Computed values

Calculations on CaZnSn [Pnma, #62] with r²SCAN yield a heat of formation of -0.57 eV/atom.
Calculations on Ti$_{2}$RhSi$_{2}$ [P4/mbm, #127] with r²SCAN yield a shear modulus of 122 GPa, a Young's modulus E of 298 GPa, a Poisson's ratio ν of 0.23, a ρ$_{calc}$ of 5.83 g/cm³, a modulus of hydrostatic compression of 180 GPa and a universal elastic anisotropy (A$_{U}$) of 0.11.
Calculations on GaHf$_{2}$Te$_{4}$ [C2/m, #12] with r2SCAN+rVV10 yield a spectral extent of optical hyperbolicity of 0.17 eV and an interband ε$_{2}$ averaged over 800–2500 nm of 5.6.
With r²SCAN, we obtain for NiRh$_{4}$Pt$_{5}$ [Pmmm, #47] a N(E$_{F}$) with SOC of 1.41 per eV per atom and an atomisation energy per atom including spin-orbit effects of 5.17 eV/atom.
With r2SCAN+U shifted to the HSE06 gap, we obtain for Mn2Ge2O7 [C2/m] a long-wavelength refractive index of 2.11, a high-frequency dielectric constant of 4.47, an index of refraction at 589 nm of 2.48, a double refraction at long wavelengths of 0.531, a birefringence at 589 nm of 1.381 and an energy at which direct absorption first reaches 1 per micrometre of 2.02 eV.
With r2SCAN+rVV10, we obtain for RbTlCuBr$_{4}$ [P$\bar{1}$, #2] a net spin moment of 0.00 μB per atom.
Calculations on TiPd6Al2 [C2/m] with r²SCAN yield a modulus of the aluminum nuclear quadrupole coupling e²Qq/h of 2.40 MHz and a highest nuclear quadrupole resonance frequency of aluminum of 0.721 MHz.
With r²SCAN, we obtain for RuRhPt [Pmmn, #59] an average Bader charge of Ru of 0.25 e, an average Bader charge of Rh of 0.09 e and an average Bader charge of Pt of -0.34 e.